Computed values

- amorphous SiO2 surface with an OH density of 4.1 nm⁻², reaction O-H* + TiI4 → O-TiI3* + HI, in-plane cell area 1.45 nm², pressure of the gas 10 Pa: transition-state theory on rev-vdW-DF2//r²SCAN+rVV10 (remark: this method missed its lab check on sticking probabilities; a lower path may exist; one patch of a glass that a learned potential made; the slab has a lower form) Arrhenius activation energy for reaction from the adsorbed state (250 °C) 0.20 eV, log k (base 10, k in s⁻¹) for the surface reaction from the adsorbed state at 250 °C 10.4, log10(k_rev/s⁻¹) at 250 °C 6.9, log10 of the reactive sticking probability at 250 °C -3.2